Calculated properties

Formula & Space group & Case & Method & Remark & Result \\
\hline
Sr₂BN₂Br & R3̄m & at 300 kelvin & DFT-r2SCAN & - & a-axis lattice thermal conductivity 7.7 W m⁻¹ K⁻¹; κph ∥ b 7.7 W m⁻¹ K⁻¹; lattice thermal conductivity κl in the c direction 3.6 W m⁻¹ K⁻¹ \\
Pt₂AgZn₂ & P4/mbm & - & DFT-r2SCAN & - & principal component of the electric field gradient at the platinum site -14.6 ×10²¹ V/m²; electric field gradient asymmetry η at the platinum nucleus 0.93 \\
anatase (TiO₂) & - & K at an interstitial site, growth conditions giving the lowest defect formation energy & r2SCAN with HSE06 band edges & - & energy of formation for net charge +1 with the electron chemical potential at the VBM 1.12 eV; energy of formation for net charge 0 with the electron chemical potential at the VBM 4.75 eV \\
CsPbCl₃(110)/Gd₂O₃(110) & - & - & r2SCAN+rVV10 with HSE06 band edges & 4f levels left out; this method missed its lab check & conduction band lineup (CsPbCl₃ measured from Gd₂O₃) -2.44 eV \\
9R perovskite BaSiO₃ & - & Si self-interstitial & r2SCAN with HSE06 band edges & further charges may be stable & classical nonradiative multiphonon (NMP) barrier for electron capture in charge state +4 0.19 eV \\
Mn(AsF₆)₂ & I4̄2d & - & r2SCAN+SOC & - & MCA constant -0.016 MJ/m³; magnetic anisotropy energy (MAE) -0.022 meV per magnetic atom \\
a-Ge₃₂Sb₃₇Te₃₁ & - & - & r2SCAN with HSE06's shift & a learned potential made the glass; this method failed a lab check: Tauc gap, between like materials & calculated band gap energy by the Tauc method 0.317 eV \\
YAgO₂ & P6₃/mmc & electrons in the conduction band & HSE06+SOC & - & peak relaxation-time-normalized power factor at 900 K 21 ×10¹⁰ W/(m K² s) \\